DFT results

| Formula | Symmetry | Functional | Theoretical band gap [eV] |
|---|---|---|---|
| dimorphite (As<sub>4</sub>S<sub>3</sub>) | Pnma | HSE06 | 2.78 |
| B<sub>3</sub>F<sub>10</sub>NO | P1 | HSE06 | 5.28 |